According to PBE0-D3(BJ)//ωB97X-D3(BJ), ion-pair production in the gas phase (e + CoH(CO)$_3$ → Co(CO)$_3$⁺ + H⁻ + e) (remark: not checked against measurements) has a thermodynamic threshold energy at 0 K of 8.78 eV.

At the r²SCAN-D4//ωB97X-D3(BJ) level, ion-pair production in the gas phase (e + CoF(NH$_2$) → Co(NH$_2$)⁺ + F⁻ + e) (remark: not checked against measurements; an electronic state is unsure) shows a thermodynamic threshold energy at 0 K of 9.48 eV.